clean (1̄11) facet of m-HfO₂, band of the antisymmetric Mo-F stretch of F bonded to Hf and Mo (one mode per cell) at the reacting site after the step MoF6 → MoF5* + F*, 1.3 nm² per periodic cell by DFT (PBEsol) (remark: other bonds also changed, which the equation doesn't show; the product may have lower forms) => average length of the stretching bonds 2.081 angstrom
the gas-phase dissociative electron attachment e⁻ + CrO2H(NMe2) → CrO2H⁻ + NMe2 by ωB97M-V//ωB97X-D3(BJ) (remark: not checked against measurements; unsure, as CCSD(T) disagrees; the double hybrid and the other functionals disagree) => thermochemical threshold Eth(0 K) -0.12 eV
MgO (magnesium monoxide), rhodium substitutional on magnesium (RhMg), charge +2, spin 1/2, about D4h symmetry, nucleus: O with 1 Rh at 1.99 Å and 5 Mg at 2.15 to 2.29 Å, 1.99 Å from the atom with the most spin, mean of 4 alike by r2SCAN on HSE06 geometries (remark: in a test radical the isotropic part was over 25% off the all-electron value) => ¹⁷O isotropic hyperfine coupling constant -9.42 MHz, ¹⁷O dipolar hyperfine coupling T (A∥ = a_iso + 2T) -12.9 MHz
AlN (aluminium nitride), cobalt substitutional on aluminum (CoAl), charge -1, spin 3/2, about C3v symmetry, nucleus: N with 4 Al at 1.89 to 1.90 Å, 3.09 Å from the atom with the most spin by PBEsol on HSE06 geometries => isotropic ¹⁴N hfcc 0.96 MHz, ¹⁴N anisotropic hyperfine constant b (A∥ = a + 2b) 0.32 MHz, ¹⁴N nuclear quadrupole coupling constant -0.03 MHz, N↑ − N↓ in the atom's Voronoi cell 0.013 electrons
beta-carborundum, gold substitutional on silicon (AuSi), spin state with total moment 2 μB for defect charge -1 and 1 μB for defect charge -2 by HISS (remark: the spin is unsure; such values missed their lab check) => E_opt (vertical), electron photoionization to the conduction band from charge -2 0.55 eV, vertical emission energy for radiative hole capture at charge state -2 2.20 eV
amorphous In-Ga-Zn-O (In:Ga:Zn = 5:1:6), O atom (bonded to 2 In and 2 Zn; 3.62 Å from the defect) at an O vacancy (charge +2; the missing O was bonded to 2 In and 2 Zn; nearest metals Zn at 2.1 Å, In at 2.2 Å, In at 2.6 Å, Zn at 2.8 Å and Zn at 3.1 Å) by LAK on r2SCAN geometries (remark: such values missed their lab check; a learned potential made the glass) => ¹⁷O quadrupolar coupling constant C_Q 1.90 MHz
Mo substituting for Al at the coincidence interface of Al3Sc(111) with N-terminated WC-type TaN(0001), substituting on the most open Al site, one solute atom per 0.87 nm², matched at 1:4 surface cells, rotated by 0°, TaN strained by -1.6% and -1.6% by r2SCAN meta-GGA (remark: not checked against measurements; an idealized interface, with no sites tried inside the TaN; a lower, rearranged form isn't counted) => segregation energy relative to a substitutional site in bulk Al₃Sc (negative = favorable segregation) -0.22 eV
reactant complex of the gas-phase oxygen transfer NbHCp2 + N2O → NbH(O)Cp2 + N2, total spin 1 by PBE0-D3(BJ)//ωB97X-D3(BJ) (remark: not checked against measurements) => relative enthalpy at 298 K (vs. separated reactants) -26.6 kJ/mol
amorphous In-Zn oxide (In:Zn = 1:3), O atom (bonded to 2 In and 2 Zn; 3.15 Å from the defect) at an O vacancy (charge +2; the missing O was bonded to 1 In and 3 Zn; nearest metals Zn at 2.3 Å, Zn at 2.3 Å, Zn at 2.5 Å, In at 2.5 Å and Zn at 3.1 Å) by r2SCAN meta-GGA (remark: not checked against measurements; a learned potential made the glass; includes a lasting rearrangement of the glass; without the cell's charged background, about 0.2 eV higher per unit of positive charge; with the core hole its sign may differ) => initial-state ΔBE(O 1s) vs. the O mean in the defect-free film -0.42 eV, initial-state O 1s core-level binding energy shift relative to the same atom in the defect-free structure -0.26 eV
amorphous Ga-Zn oxide (Ga:Zn = 2:1), Zn atom (bonded to 4 O; 3.00 Å from the defect) at interstitial H (charge -1; as H on metal; nearest metals Ga at 1.6 Å, Ga at 2.7 Å, Zn at 3.0 Å, Zn at 3.0 Å and Ga at 3.1 Å) by r2SCAN meta-GGA (remark: such values missed their lab check; a learned potential made the glass; usually not the lowest form at this charge) => nuclear quadrupole coupling constant C_Q of ⁶⁷Zn 13.1 MHz, quadrupolar asymmetry parameter ηQ 0.55
amorphous In-Ga-Zn-O (In:Ga:Zn = 2:1:3), Zn atom (neighbours O at 1.91, 1.95, 2.12, 2.24 and 2.31 Å; nearest metal Zn at 2.67 Å; 3.49 Å from the defect) at an O vacancy (charge +2; the missing O was bonded to 3 In and 1 Zn; nearest metals In at 2.3 Å, In at 2.3 Å, In at 2.4 Å, Zn at 2.8 Å and Zn at 3.3 Å) by r2SCAN ΔSCF (remark: not checked against measurements; a learned potential made the glass; without the cell's charged background, about 0.2 eV higher per unit of positive charge) => Zn 2p BE shift vs. mean Zn BE of the defect-free film 0.23 eV
GaP (gallium monophosphide) (F4̄3m), Cu substituting for Ga at the P core of a 30° Shockley partial, Burgers vector 1/6⟨112⟩, line along ⟨110⟩, glide plane (111), core structure: glide set, with its core atoms paired along the line, one defect per 15.4 Å of line by HSE06 on r2SCAN geometries (remark: the same calculation in r2SCAN missed its lab check in Si; includes the potential of a charged line, which depends on the cell) => binding energy to the dislocation (positive = attractive) at a Fermi level 0.36 eV above the VBM 0.98 eV, binding energy to the dislocation (positive = attractive) at a Fermi level 1.34 eV above the VBM 0.76 eV
amorphous Ga-Zn-O with Ga:Zn = 1:2, O atom (bonded to 1 Ga and 3 Zn; 3.06 Å from the defect) at an O vacancy (charge +2; the missing O was bonded to 1 Ga and 2 Zn; nearest metals Zn at 1.7 Å, Ga at 2.6 Å, Zn at 3.1 Å, Zn at 3.2 Å and Ga at 3.3 Å) by LAK on r2SCAN geometries (remark: such values missed their lab check; a learned potential made the glass; the sign means little, as η is near 1) => ¹⁷O quadrupolar coupling constant C_Q -2.25 MHz
amorphous In-Ga-Zn oxide (In:Ga:Zn = 1:4:1), O atom (bonded to 3 Ga; 3.98 Å from the defect) at an O vacancy (charge +2; the missing O was bonded to 1 In and 2 Ga; nearest metals In at 1.8 Å, Ga at 2.2 Å, Ga at 2.5 Å, In at 3.2 Å and Ga at 3.5 Å) by r2SCAN meta-GGA (remark: such values missed their lab check; a learned potential made the glass; includes a lasting rearrangement of the glass) => ¹⁷O quadrupolar coupling constant C_Q 5.49 MHz, quadrupolar asymmetry parameter ηQ 0.05
amorphous In-Ga-Zn-O (In:Ga:Zn = 3:1:1), In atom (bonded to 6 O; to 5 O without the defect; 3.14 Å from the defect) at an O vacancy (charge +2; the missing O was bonded to 4 In; nearest metals In at 2.2 Å, In at 2.6 Å, In at 2.7 Å, In at 3.1 Å and In at 3.6 Å) by LAK on r2SCAN geometries (remark: such values missed their lab check, which had only other elements; a learned potential made the glass) => ¹¹⁵In quadrupole coupling C_Q (eQV_zz/h) -285 MHz
Al₂Sc (Fd3̄m), oxygen-vacancy pair (Oᵢ–V_Sc) by PBEsol + defect scattering theory (remark: not checked against measurements) => specific residual resistivity (dilute limit) 45.7 μΩ cm per at.%
a 6-layer stack of WSe2 in AbA BcB CaC AbA CaC AbA stacking, sites lettered from the bottom, anions in capitals by r2SCAN+rVV10 => a (fixed at the monolayer value) 3.303 angstrom, ΔV (top vacuum − bottom vacuum) -145.3 mV, out-of-plane polarization P_2D (positive upward) -1.287 pC/m
H/Si(001)-(2×1), H-covered everywhere but the reaction site, reaction Al(CH3)3(g) → Al(CH3)2* + CH3* (dissociative adsorption) at neighbouring atoms of two dimers in one row (bare Si and bare Si), in-plane supercell area 2.36 nm² by r2SCAN+rVV10 => change in the product's energy relative to the separated reactants on including ZPE 0.06 eV
C (Fd-3m), Be on C's site next to a vacancy of C, net spin 0 μB at charge 0 and 1 μB at charge -1 by DD-r2SCAN (remark: such values missed their lab check) => ΔE_rel at q = 0, initial geometry q = -1 0.30 eV, Huang–Rhys factor on the q = 0 potential energy surface, starting from the q = -1 structure 6.0, 1D effective phonon energy ħΩ, charge 0, 0/-1 CCD 50 meV, ΔE_rel at q = -1, initial geometry q = 0 0.24 eV, Huang–Rhys factor on the q = -1 potential energy surface, starting from the q = 0 structure 4.2, 1D effective phonon energy ħΩ, charge -1, 0/-1 CCD 59 meV
clean (0001) surface of ruthenium, band of the C-H stretch of CH3 bonded to N (the 6th highest in wavenumber of 7 such; 4 modes per cell) at the reacting site after the step Ta(NMe2)5 → Ta(NMe2)4* + NMe2*, 1.0 nm² per periodic cell by DFT (PBEsol) (remark: such values missed their lab check in r2SCAN+rVV10; another conformer than in r2SCAN+rVV10; the product may have lower forms) => intensity-weighted band centre (harmonic) 2545 cm-1
vacuum-separated ZrO₂ (001) slab containing 3 cation planes and constructed from the non-centrosymmetric orthorhombic structure (space group Pca2_1), P along c, 1 F⁻ adsorbed on the P+ surface and 1 F substituting for O on the P− surface per 27 Å² by PBEsol on r2SCAN+rVV10 geometries (remark: not checked against measurements; the bare film is only metastable) => energy change relative to the clean slab per surface charge pair added, with HF uptake and H₂O release (negative if favourable) -3.708 eV
β-ZrF₄(100) plus one ZrF₄ formula unit, reaction Zr* + 4 F* + 4 iPrOH(g) → Zr(OiPr)4(g) + 4 HF(g) at the added Zr atom (originally bonded to 6 F), 1.54 nm² slab cell by RPBE//r2SCAN+rVV10 (remark: r2SCAN+rVV10 missed its lab check on which materials etch) => ΔE_rxn per atom removed (overall reaction) 2.01 eV
pristine α-quartz SiO₂(0001) reconstructed to close the surface with siloxane bridges, reaction ZrCl4 → ZrCl3* + Cl* (dissociative adsorption), A_cell = 1.44 nm² by HSE06-D3(BJ)//r2SCAN+rVV10 (remark: r2SCAN+rVV10 missed its lab check on barriers; may be largely strain) => activation energy from the adsorbed state 3.89 eV, transition-state energy relative to the separated reactants 3.32 eV, overall energy barrier (largest rise from any state to a subsequent one) 3.89 eV
Ta2N (P-3m1), free-standing 1.02 nm diameter [0001] nanowire, 30 atoms per repeat, as Ta20N10 by RPBE on rescaled r2SCAN geometries (remark: not checked against measurements) => formation energy per atom relative to the parent bulk crystal at 0 K 0.868 eV/atom, excess energy normalized by the nominal surface area at 0 K 2.61 J/m2